Calculated properties

With r2SCAN+rVV10, we obtain for Mg-doped monoclinic HfO2 (P21/c) with Mg on 6.25% of cation sites and charge-compensating vacancies on 3.12% of O sites (Hf30Mg2O62 SQS supercell, one configuration, matched to the polar phase's (111) plane at -2% biaxial strain, own lowest-energy orientation) (remark: the monoclinic phase is strongly distorted) a mean Bader charge on Mg atoms of 1.77 e, a mean Bader charge on Hf atoms of 2.72 e and a mean Bader charge on O atoms of -1.37 e.